Formula  Symmetry  Case  Functional  Remark  Result
Na2NiPbO4  P2/m  -  mTASK  -  largest spin moment on one atom 1.731 μB
Co2P2O7  P2_1/c  (010) face, film 9.7 angstroms in thickness  hybrid DFT (HSE06)  not the ground state  largest spin moment on one atom 2.700 μB
K2MnCl6  Fm-3m  F substituting for Cl, 1 in 24  DFT-PBEsol  doubtful: two programs disagree under PBEsol  largest spin moment on one atom 2.423 μB
Y3TiO6  R3  -  hybrid DFT (HSE06)  -  largest spin moment on one atom 0.765 μB; energy of mixing from Ti2O3 and Y2O3 in the R-3c structure 18.89 meV/atom
BaMnP2O7  P-1  -  hybrid DFT (HSE06)  -  largest spin moment on one atom 4.608 μB
Cs2NaCrF6  Fm-3m  -  DFT (LDA)  -  largest spin moment on one atom 2.965 μB
Ba2CoN2  C2/m  (010) surface, 5.6 Å film  HISS  -  largest spin moment on one atom 2.001 μB
perovskite YScO3  -  niobium atom occupying an yttrium lattice site (Nb_Y), doped with 25% niobium  hybrid DFT (HSE06)  doubtful: two programs disagree under PBEsol  largest spin moment on one atom 1.181 μB
BaCuCrTeS2  P2_1/m  -  hybrid DFT (HSE06)  -  largest spin moment on one atom 3.204 μB
BaLaFeBiO6  Cm  -  HSEsol  -  largest spin moment on one atom 4.029 μB
BaUSi2O8  Cmcm  neutral oxygen monovacancy (V_O) (site 2 of 5), 24 atoms per supercell  DD-r²SCANH  doubtful: differences from other cells or methods may come from unequal k-meshes, smearings or other settings  largest spin moment on one atom 1.317 μB
Ag2ZnSiTe4  I-42m  antimony atom occupying a silicon lattice site (Sb_Si), site fraction 1/5  DD-RSH-CAM  -  largest spin moment on one atom 0.132 μB
ordered Li2Mg0.5Cd0.5CoN2  Pm  -  hybrid DFT (HSE06)  not the ground state  largest spin moment on one atom 2.530 μB
Mn2CoZn  F-43m  (110) face, film 4.0 angstroms in thickness  PBEsol+SOC  -  largest spin moment on one atom 3.750 μB; largest orbital moment on one atom, in size 0.060 μB
rock salt NdP  -  scandium atom occupying a neodymium lattice site (Sc_Nd), site fraction 1/16  DFT (r2SCAN)  doubtful: the run may have ended in a false, metastable or unconverged electronic or spin state  largest spin moment on one atom 3.161 μB
TlCr5S8  C2/m  -  DFT (LDA)  not the ground state  largest spin moment on one atom 3.226 μB